Sn₃PdIr₂La₃ (No. 189) by r2SCAN -> C11 157 GPa, C12 69.2 GPa, C13 78.0 GPa, C33 165 GPa, C44 49.4 GPa
Zr₆As₂O (No. 12) by r2SCAN -> C44 84.3 GPa, C55 74.3 GPa, C66 85.6 GPa, C15 0.3 GPa, C25 9.4 GPa, C35 -13.1 GPa
AlAuHo (No. 62) by r2SCAN -> C44 73.4 GPa, C55 42.4 GPa, C66 47.4 GPa
Fe₅V₄Ti (No. 123) by r2SCAN -> C11 236 GPa, C12 56.4 GPa, C13 55.7 GPa, C33 236 GPa, C44 91.9 GPa, C66 91.6 GPa
AuCu₆Pd₅ (No. 65) by r2SCAN -> C11 280 GPa, C12 74.9 GPa, C13 161 GPa, C22 281 GPa, C23 161 GPa, C33 193 GPa
C₁₀H₁₀BrO₅P (No. 2) by r2SCAN+rVV10 -> C24 1.0 GPa, C25 -2.7 GPa, C26 0.7 GPa, C34 7.6 GPa, C35 -9.9 GPa, C36 -3.8 GPa
Al₅ZnV₆ (No. 71) by r2SCAN -> C11 189 GPa, C12 65.3 GPa, C13 64.9 GPa, C22 221 GPa, C23 108 GPa, C33 174 GPa
Pd₂Ni₆Fe (No. 12) by r2SCAN -> C44 121 GPa, C55 114 GPa, C66 121 GPa, C15 -4.9 GPa, C25 3.6 GPa, C35 -1.7 GPa
ZnCoFe4O8 (R3m) by r2SCAN+U -> C11 299 GPa, C12 135 GPa, C13 127 GPa, C33 299 GPa, C44 57.4 GPa, C14 17.2 GPa
V₅O₉ (No. 1) by r2SCAN+U -> C24 -0.4 GPa, C25 4.5 GPa, C26 11.2 GPa, C34 -17.3 GPa, C35 7.2 GPa, C36 -12.5 GPa
Fe5Si3 (I4/mcm) by r2SCAN -> C11 374 GPa, C12 133 GPa, C13 80.5 GPa, C33 358 GPa, C44 79.6 GPa, C66 132 GPa
SnZnLi₂ (No. 225) by r2SCAN (remark: elastically unstable) -> C11 39.6 GPa, C12 42.7 GPa, C44 51.5 GPa